DFT results

compound; symmetry; system; method; remark; result; experiment
Ca3Sn2GeF18; R32; -; HSE06; -; "onset of strong absorption (10 per μm) 8.696 eV; reflectance at 589 nm 2.630 %; refractive index at 589 nm 1.387; extinction coefficient at 589 nm 0.000; refractive index at 193 nm 1.464; extinction coefficient at 193 nm 0.000"; -
TlNiInF6; No. 149; -; PBEsol; doubtful: two programs disagree under PBEsol; hole mass (harmonic mean over directions) 6.000 m_e; -
K4Pt2Te3Se; No. 8; -0.8% isotropic strain within the (100) plane; HSE06; -; calculated smallest direct gap 2.071 eV; -
A15 V3Si; -; uniaxially strained by -1% along [110]; r2SCAN; -; "density 5.864 g/cm³; mean distance to the nearest neighbour 2.388 Å; shortest distance from Si to its first shell of neighbours 2.609 Å; longest distance from Si to its first shell of neighbours 2.625 Å; mean transverse strain 0.411 %"; unstrained V3Si (Pm-3n): density 5.7 g/cm³ (298 K)